Calculated properties

SnS2 in I-42d / DFT-PBEsol / Voigt–Reuss–Hill shear modulus: 7.23 GPa / modulus of elasticity (Hill average): 18.15 GPa / second-order elastic constant C11: 22.77 GPa / second-order elastic constant C12: 1.07 GPa / second-order elastic constant C13: 17.17 GPa / second-order elastic constant C33: 30.16 GPa